formula; space group; theory; result
ClNdTe; P4/nmm; r²SCAN+rVV10 shifted to the HSE06 gap; "refractive index at 589 nm (across c) 3.22; refractive index at 589 nm (along c) 2.92"
Sc₃SeSi; P2₁/m; DFT-r2SCAN; "plasma frequency 2.10 eV; rms Fermi velocity 2.15 ×10⁵ m/s; resistivity times mean free path 26.1 ×10⁻¹⁶ Ω m²; lowest plasma frequency 1.98 eV; highest plasma frequency 2.19 eV; resistivity times mean free path along best axis 23.9 ×10⁻¹⁶ Ω m²"
SrSc2Ni3; P4/mmm; DFT-r2SCAN; "plasma frequency 5.08 eV; rms Fermi velocity 5.22 ×10⁵ m/s; resistivity times mean free path 10.4 ×10⁻¹⁶ Ω m²; lowest plasma frequency 4.11 eV; highest plasma frequency 5.50 eV; resistivity times mean free path along best axis 9.27 ×10⁻¹⁶ Ω m²"
Gd₂O₅Ti; P2₁/c; DFT-r2SCAN; calculated band gap 4.36 eV
S₂Ti₉; I4₁/amd; DFT-r2SCAN; "states at the Fermi level per eV per atom of its element (Ti 3d) 0.83; states at the Fermi level per eV per atom of its element (S 3p) 0.045"
TlBa3RhO6; R-3c; r²SCAN with spin–orbit coupling; r2SCAN gap with the coupling 0.97 eV
AsRbS₄Si; P2₁/m; DFT-HSE06; "calculated least direct gap 3.03 eV; calculated band gap with spin-orbit coupling 2.92 eV"
Mn₂Na₂S₆Ti; C2/m; DFT-r2SCAN; "electron mass (along b) 1.7 m_e; electron mass (at 12° from the normal to the bc plane) 2.7 m_e; electron mass (at 12° from c) 8.2 m_e"